Simulation summary

With r2SCAN+U, we obtain for the olivine-type AsLiNiO4(011) surface a specific surface energy of 0.97 J/m².

With r2SCAN meta-GGA, we obtain for the Au5K(21-30) surface [P6/mmm] a specific surface energy of 0.80 J/m².

Calculations on Sm4Al2O9 [P21/c] (temperature: 300) with Boltzmann equation in r2SCAN yield a κph anisotropy ratio (max/min, 300 K, r2SCAN-BTE) of 1.20, a mean relative phonon linewidth at 300 K (r2SCAN) of 3.8 % and a relative coherence contribution to the lattice thermal conductivity at 300 K (BTE, r2SCAN) of 39.27 %.

Calculations on Bi2MgO6 [P42/mnm] with r2SCAN+rVV10 yield a density of 7.88 g/cm³, a formation energy with respect to competing phases of 13 meV/atom and an atomization energy per atom of 4.12 eV per atom.

Calculations on GeSSe [I212121] with Meep, on r2SCAN with the gap of HSE06 yield an extinction ratio of the wire-grid polariser at a wavelength of 193 nm of 26.9 dB and a pass-axis transmittance of the wire grid at 193 nm of 29 %.

With r2SCAN+rVV10, we obtain for the BiLiS4Sn(103) surface [P4/nnc] a specific surface energy of 0.35 J/m².

With r2SCAN meta-GGA, we obtain for alpha-OSn an incompressibility of 37 GPa. When it is measured, the bulk modulus is 35 GPa.

Calculations on La2BiO2 [I4/mmm] with DFT (PBEsol) yield an incompressibility of 65 GPa.

Calculations on the FNbO(10-13) surface [P63mc] with r2SCAN+rVV10 (remark: may be polar) yield a specific surface energy of 1.43 J/m².

With HSE06 hybrid DFT, we obtain for Be3F6H8Si6 [C2] a calculated energy band gap of 3.23 eV.

With r2SCAN meta-GGA, we obtain for YPtSi3 [I4mm] a volume per atom of 17.3 Å^3/atom.

Calculations on Be3GeNi5Si [R3m] with r2SCAN meta-GGA yield a volume per atom of 9.9 Å^3/atom.